Simulation summary

According to PET-MAD-S 1.6+D3(BJ) (machine-learned potential), HfTiS3Se in Cm has a bulk modulus of 39 GPa. According to DFT-r2SCAN, Sr2UNiO6 in Fm-3m (remark: doubtful) has a bulk modulus of 135 GPa. At the DFT-HSE06 level, Mg2GdAg in I4/mmm shows a bulk modulus of 47 GPa. At the MACE-MPA-0 (machine-learned potential) level, USbTe in P4/nmm shows a bulk modulus of 64 GPa.